zinc substituting for indium near the interface of amorphous HfO₂ on amorphous In₂O₃, 3.1 Å into the amorphous In2O3 from interface 1 | r2SCAN meta-GGA (remark: one site in one model; a metastable level in HSE06; the glass itself may hold the carrier; includes a wider rearrangement of the stack; involves a charge at which the stack's own anions bond to each other; the same calculation in HSE06 missed its lab check) | transition level above valence band of amorphous In2O3 (+1/0) 0.87 eV